Calculated properties

Formula  Symmetry  Method  Result  observed
C14H9BrN2O2  P2_1  r2SCAN+rVV10 shifted to the HSE06 gap  RI (long-wavelength limit) 1.87; optical permittivity ε_opt 3.51; 589 nm refractive index 1.95; optical anisotropy Δn in the long-wavelength limit 0.101; birefringence at 589 nm 0.107; Abbe number 15  -
Ac2IF5  Immm  r2SCAN shifted to the HSE06 gap  RI (long-wavelength limit) 1.74; optical permittivity ε_opt 3.03; 589 nm refractive index 1.77; optical anisotropy Δn in the long-wavelength limit 0.089; birefringence at 589 nm 0.099; Abbe number 41  -
NpLi2Cs2S4  C2/m  r2SCAN+rVV10 shifted to the HSE06 gap  RI (long-wavelength limit) 2.10; optical permittivity ε_opt 4.41; 589 nm refractive index 2.19; optical anisotropy Δn in the long-wavelength limit 0.099; birefringence at 589 nm 0.127; Abbe number 15  -
KYb(BH4)4  C2/c  r2SCAN shifted to the HSE06 gap  RI (long-wavelength limit) 1.47; optical permittivity ε_opt 2.17; 589 nm refractive index 1.49; optical anisotropy Δn in the long-wavelength limit 0.012; birefringence at 589 nm 0.013; Abbe number 62  -
K2Sb4O11  C2/m  r2SCAN shifted to the HSE06 gap  RI (long-wavelength limit) 1.74; optical permittivity ε_opt 3.04; 589 nm refractive index 1.77; optical anisotropy Δn in the long-wavelength limit 0.034; birefringence at 589 nm 0.036; Abbe number 37  -
In2Te3  C2/m  r2SCAN+rVV10 shifted to the HSE06 gap  RI (long-wavelength limit) 3.10; optical permittivity ε_opt 9.62; 589 nm refractive index 3.90; optical anisotropy Δn in the long-wavelength limit 0.373; birefringence at 589 nm 0.857; direct absorption onset at α = 1 μm⁻¹ 1.51 eV  -
Na2YTiS4  P2/m  r2SCAN shifted to the HSE06 gap  RI (long-wavelength limit) 2.35; optical permittivity ε_opt 5.50; 589 nm refractive index 2.89; optical anisotropy Δn in the long-wavelength limit 0.300; birefringence at 589 nm 1.055; direct absorption onset at α = 1 μm⁻¹ 2.01 eV  -
tetragonal CaTiO3  I4/mcm  r2SCAN shifted to the HSE06 gap  RI (long-wavelength limit) 2.23; optical permittivity ε_opt 4.97; 589 nm refractive index 2.32; optical anisotropy Δn in the long-wavelength limit 0.005; birefringence at 589 nm 0.002; Abbe number 19  CaTiO3 (Pnma): electronic permittivity = 6 (square of refractive index); CaTiO3 (perovskite, Pnma): size of the birefringence = 0.017 (at 589 nm); CaTiO3 (perovskite, orthorhombic, Pnma): refractive index = 2.38 (at 589 nm)
Bi2Se2S  R-3m  r2SCAN+rVV10 shifted to the HSE06 gap  RI (long-wavelength limit) 3.86; optical permittivity ε_opt 14.9; 589 nm refractive index 5.14; optical anisotropy Δn in the long-wavelength limit 0.226; birefringence at 589 nm 0.753; direct absorption onset at α = 1 μm⁻¹ 1.27 eV  -
Be2AgRb3F8  P-3m1  r2SCAN shifted to the HSE06 gap  RI (long-wavelength limit) 1.44; optical permittivity ε_opt 2.08; 589 nm refractive index 1.45; optical anisotropy Δn in the long-wavelength limit 0.003; birefringence at 589 nm 0.003; Abbe number 100  -
MgCaK2Br6  P2_1/c  r2SCAN+rVV10 shifted to the HSE06 gap  RI (long-wavelength limit) 1.76; optical permittivity ε_opt 3.10; 589 nm refractive index 1.79; optical anisotropy Δn in the long-wavelength limit 0.003; birefringence at 589 nm 0.003; Abbe number 35  -
C12H6N4  P-1  r2SCAN+rVV10 shifted to the HSE06 gap  RI (long-wavelength limit) 1.95; optical permittivity ε_opt 3.82; 589 nm refractive index 2.07; optical anisotropy Δn in the long-wavelength limit 0.894; birefringence at 589 nm 1.108; direct absorption onset at α = 1 μm⁻¹ 3.54 eV  -
Pd3Fr2Te4  Fmmm  r2SCAN+rVV10 shifted to the HSE06 gap  RI (long-wavelength limit) 2.97; optical permittivity ε_opt 8.85; 589 nm refractive index 4.33; optical anisotropy Δn in the long-wavelength limit 0.114; birefringence at 589 nm 0.407; direct absorption onset at α = 1 μm⁻¹ 1.56 eV  -
Au2CaF12  C2  r2SCAN+rVV10 shifted to the HSE06 gap  RI (long-wavelength limit) 1.74; optical permittivity ε_opt 3.02; 589 nm refractive index 1.78; optical anisotropy Δn in the long-wavelength limit 0.004; birefringence at 589 nm 0.006; Abbe number 26  -
C12H19Ga  P-1  r2SCAN+rVV10 shifted to the HSE06 gap  RI (long-wavelength limit) 1.72; optical permittivity ε_opt 2.94; 589 nm refractive index 1.75; optical anisotropy Δn in the long-wavelength limit 0.178; birefringence at 589 nm 0.203; Abbe number 28  -
SnBa4I4  C2/m  r2SCAN+rVV10 shifted to the HSE06 gap  RI (long-wavelength limit) 2.58; optical permittivity ε_opt 6.65; 589 nm refractive index 1.97; optical anisotropy Δn in the long-wavelength limit 0.225; birefringence at 589 nm 0.411; direct absorption onset at α = 1 μm⁻¹ 0.67 eV  -